DFT results

Cd5Se3Te2 [Imm2] (+1.6% biaxial strain in the (010) plane, other dimensions held) was studied in PET-OMAD-S+D3(BJ) (machine-learned potential) (remark: without LO-TO splitting), where its ω_max(Γ) equals 188 cm-1.
Within r2SCAN+D3(BJ), ScSnTe₃ (scandium tin telluride) [P3̄1m] is found to have an atomic volume of 33.4 Å³/atom.
HfTa₂CN₂ [I4mm] was studied in HSE06, where its calculated bandgap energy equals 0.00 eV.
Within MS1, LaAlTa2O8 [Cmmm] is found to have a hole effective mass mh* harmonically averaged over directions of 2.784 m₀.
Within HSE06+BSE, MgAl2O4 spinel [Fd-3m] is found to have a RI at 589 nm (incl. excitons) of 1.758. In experiments on MgAl2O4 (Fd-3m), the refractive index is 1.719 (spinel, at 589 nm, artificial).
Be3HgS2Se2 [Fmm2] was studied in r2SCAN, where its mean interatomic distance between mercury and its 4 nearest neighbouring atoms equals 2.551 Å.
WRh2Ni [I4/mmm] was studied in HSE06, where its atomic volume equals 13.2 Å³/atom.
ScGa₂AlN₄ (scandium gallium aluminum nitride) [Pmm2] was studied in PBEsol (remark: without LO-TO splitting), where its ω_max(Γ) equals 716 cm-1.
Within r2SCAN, ScPt₂Ga intermetallic [P6₃/mmc] is found to have a formation energy per atom of -1.12 eV/atom.
Within PBEsol, TaB [Cmcm] (+1.5% uniaxial strain along [001], other dimensions held) is found to have a min. optical phonon freq. at Γ (imag. as negative) of 167.6 cm-1.
Within r2SCAN, Cu₂SnSiO₆ [Pmm2] (remark: not the ground state; doubtful: it relaxed to a cell whose proportions differ from the given one's by over 8%) is found to have a largest on-site spin moment of 0.705 μB.
Within vdW-DF3-opt1, In₅N₄ (indium nitride) [R3̄m] is found to have an atomic volume of 14.1 Å³/atom.
Within LAK, CsTl₂NbTe₄ (cesium thallium niobium telluride) [I4̄2m] is found to have a calculated bandgap energy of 1.83 eV.
Within PBEsol, PdRh2Pt [I-4m2] is found to have an elastic stiffness coefficient c13 of 211.2 GPa, an elastic stiffness coefficient c33 of 389.9 GPa, an elastic stiffness coefficient c44 of 138.2 GPa, a Drude plasma energy ħω_p averaged over directions of 6.744 eV, an ωp (basal plane) of 7.342 eV and a Drude plasma energy ħω_p along the c axis of 5.352 eV.
Within PBEsol, Mg3Pt6Co2Ni [C2/m] is found to have a magnetization M of 0.41 μB/atom.
TiVCo₂As₂ (titanium vanadium cobalt arsenide) [P4̄m2] was studied in PBEsol, where its elastic stiffness coefficient c13 equals 129.1 GPa, its elastic stiffness coefficient c33 equals 290.4 GPa, its elastic stiffness coefficient c44 equals 87.09 GPa, its largest on-site spin moment equals 0.903 μB, its isotropic Poisson ratio (VRH) equals 0.298 and its polycrystalline longitudinal elastic wave velocity vl equals 6.369 km/s.